First-principles data

| Compound | Space group | System | Method | Remark | Result |
|---|---|---|---|---|---|
| orthorhombic RhInCu2 | Pmm2 | - | PBEsol | - | lowest zone-center optical phonon frequency (negative if imaginary) 75.61 cm^-1 |
| tetragonal Hf2FeIn | P4/mmm | - | HSE12 | - | lowest zone-center optical phonon frequency (negative if imaginary) 72.55 cm^-1 |
| tetragonal CoPt12Ni3 | P4/mmm | - | EAM (force field) | - | lowest zone-center optical phonon frequency (negative if imaginary) 47.11 cm^-1 |
| LiBa2AuAs2 | P-6m2 | - | PET-OMAD-S (machine-learned potential) | - | lowest zone-center optical phonon frequency (negative if imaginary) 58.25 cm^-1 |
| cubic PdAgZnCd | F-43m | - | PBEsol | - | lowest zone-center optical phonon frequency (negative if imaginary) 112.0 cm^-1 |
| orthorhombic BaSeI | Immm | - | PET-MAD-S 1.6 (machine-learned potential) | - | lowest zone-center optical phonon frequency (negative if imaginary) 40.66 cm^-1 |
| trigonal RbLiRhF6 | P312 | - | r2SCAN | - | lowest zone-center optical phonon frequency (negative if imaginary) -363.8 cm^-1 |
| Mn4Fe8NiPd | C2 | - | MACE-MPA-0 (machine-learned potential) | - | lowest zone-center optical phonon frequency (negative if imaginary) 65.38 cm^-1 |
| monoclinic GaHfZr2N4 | P2/m | - | PBEsol | - | lowest zone-center optical phonon frequency (negative if imaginary) 105.0 cm^-1 |
| tetragonal La2FeIr4Pb3 | P-4m2 | - | r2SCAN | - | lowest zone-center optical phonon frequency (negative if imaginary) -51.74 cm^-1 |
| ZrTiMoN3 | I4mm | - | MACE-MPA-0 (machine-learned potential) | - | lowest zone-center optical phonon frequency (negative if imaginary) 100.7 cm^-1 |
| TiIr2 | Fd-3m | - | PET-MAD-S 1.6 (machine-learned potential) | - | lowest zone-center optical phonon frequency (negative if imaginary) -111.4 cm^-1 |
| La4Au3Li | Pmm2 | - | r2SCAN | - | lowest zone-center optical phonon frequency (negative if imaginary) 11.51 cm^-1 |
| Mo3Pd | Pm-3n | - | PBEsol | - | lowest zone-center optical phonon frequency (negative if imaginary) 111.3 cm^-1 |
| tetragonal Cu3BS4 | I-42m | - | PET-OMat-S (machine-learned potential) | - | lowest zone-center optical phonon frequency (negative if imaginary) 91.26 cm^-1 |
| tetragonal Sc3Ni2Al | P4/mmm | - | PET-OMat-S (machine-learned potential) | - | lowest zone-center optical phonon frequency (negative if imaginary) 101.6 cm^-1 |
| β-InSe | P63/mmc | -2% [0001] uniaxial strain | PET-MAD-S 1.6+D3(BJ) (machine-learned potential) | - | lowest zone-center optical phonon frequency (negative if imaginary) 20.21 cm^-1 |
| tetragonal Ni5PdIn2 | I4/mmm | - | SevenNet-l3i5 (machine-learned potential) | - | lowest zone-center optical phonon frequency (negative if imaginary) 40.88 cm^-1 |
| orthorhombic Ni3Pd3Ga2 | Pmmm | - | HSEsol | doubtful | lowest zone-center optical phonon frequency (negative if imaginary) 87.39 cm^-1 |
| epsilon-FeSi | P213 | under 12 GPa | PBEsol | - | lowest zone-center optical phonon frequency (negative if imaginary) 223.8 cm^-1 |
| tetragonal CdCoSe2 | P-4m2 | - | r2SCAN+rVV10 | not the ground state | lowest zone-center optical phonon frequency (negative if imaginary) 61.29 cm^-1 |
| tetragonal Y2SiCrO8 | I-4 | - | MACE-MPA-0 (machine-learned potential) | - | lowest zone-center optical phonon frequency (negative if imaginary) 139.6 cm^-1 |
| hexagonal V3Co | P63/mmc | - | PET-OMat-S (machine-learned potential) | - | lowest zone-center optical phonon frequency (negative if imaginary) -119.0 cm^-1 |
| tetragonal Zn2GeSiP4 | I-4 | - | SevenNet-0 (machine-learned potential) | - | lowest zone-center optical phonon frequency (negative if imaginary) 89.33 cm^-1 |
| tetragonal Zr4NbC4 | I4/m | - | PBEsol | - | lowest zone-center optical phonon frequency (negative if imaginary) 177.2 cm^-1 |
| orthorhombic TiTaCu5Pt | Pmm2 | - | PET-OMat-S (machine-learned potential) | - | lowest zone-center optical phonon frequency (negative if imaginary) 47.55 cm^-1 |
| hexagonal UHg2 | P6/mmm | - | HISS | doubtful | lowest zone-center optical phonon frequency (negative if imaginary) -25.18 cm^-1 |
| orthorhombic GaAlPAs | Pmm2 | -3% (001) biaxial strain | PBEsol | - | lowest zone-center optical phonon frequency (negative if imaginary) 86.19 cm^-1; average high-frequency dielectric constant 10.28; zero-frequency electronic refractive index (directional average) 3.206 |
| monoclinic LiAuBi2Se4 | P2/m | - | PET-OMat-S (machine-learned potential) | - | lowest zone-center optical phonon frequency (negative if imaginary) -84.57 cm^-1 |
| monoclinic Cs6RbKCu4P4 | Cm | - | PET-OMAD-S (machine-learned potential) | - | lowest zone-center optical phonon frequency (negative if imaginary) 28.07 cm^-1 |
| cubic TiIr4Cu | F-43m | - | MACE-MPA-0 (machine-learned potential) | - | lowest zone-center optical phonon frequency (negative if imaginary) -71.35 cm^-1 |
| Sc6ZrTi | Pmm2 | - | MACE-MPA-0 (machine-learned potential) | - | lowest zone-center optical phonon frequency (negative if imaginary) 107.5 cm^-1 |